LAK on r²SCAN geometries predicts that an O atom (bonded to 1 In and 3 Zn at 1.94 to 2.17 Å) in amorphous oxide of In and Zn in the atomic ratio 1:5 (defect-free, quenched sample 2) (remark: such values missed their lab check; a learned potential made the glass) has a quadrupole coupling C_Q of ¹⁷O of -1.04 MHz. DFT (r2SCAN) predicts that RhAl (CsCl prototype), Σ3 (112)[1-10] symmetric tilt grain boundary, W on Rh site (most stable site, one solute atom per 0.87 nm²) has a shortest W-Al distance from the solute of 2.57 Å, a shortest W-Rh distance from the solute of 2.96 Å, a Bader charge of the W solute of -2.40 e, a Hirshfeld magnetic moment of the W solute of 0.00 μB and a Voronoi volume of the W solute of 14.4 Å³. HSE06 + Boltzmann transport with a constant mean free path predicts that As2Sc3 [Pnma] (r2SCAN structure, axes b < a < c) (remark: the same calculation in r2SCAN missed its lab check; the mean Hall coefficient's sign depends on the scattering that is assumed; so anisotropic that a polycrystal's value can lie far from the mean) has an ordinary weak-field Hall coefficient at 295 K (negative if electron-like) (field along a) of -2.85 ×10⁻¹⁰ m³/C, an ordinary weak-field Hall coefficient at 295 K (negative if electron-like) (field along b) of 4.11 ×10⁻¹⁰ m³/C, an ordinary weak-field Hall coefficient at 295 K (negative if electron-like) (field along c) of -3.91 ×10⁻¹⁰ m³/C and an ordinary weak-field Hall coefficient at 295 K (negative if electron-like) (averaged over directions) of -0.882 ×10⁻¹⁰ m³/C. r²SCAN with HSE06 band edges gives an interstitial nickel atom in trigonal LiNbO3 (remark: a lower state may be missing; less sure for a partly filled d or f shell; a charge may not be stable; the host's gap is unsure) a transition level above valence band (+2/+1) of 4.11 eV, a transition level below conduction band (+2/+1) of 0.92 eV, a transition level above valence band (+1/0) of 4.11 eV and a transition level below conduction band (+1/0) of 0.92 eV.